Simulation summary

Mg10Ni3O16 (Pmmn), (001) surface, no spin by r2SCAN -> surface energy σ 1.11 J/m^2
molybdenum tetraboride (MoB₄) (R3̄m), (011̄2) surface plane by LDA -> surface energy σ 3.18 J/m^2